Computed values

[LDA] MgHg2STeSe (P1) (remark: doubtful: it includes the strain energy of another functional's geometry): energy of mixing from MgHg2STe2 and MgHg2SSe2 in the Cm structure = -10.29 meV/atom